DFT results

Crystal & Space group & Method & V$_{zz}$ at the Sn nucleus [×10²¹ V/m²] & Asymmetry parameter η of the Sn EFG tensor \\
\hline
C$_{13}$H$_{18}$N$_{2}$O$_{3}$Sn & #2 & r2SCAN+rVV10 & -51.0 & 0.14 \\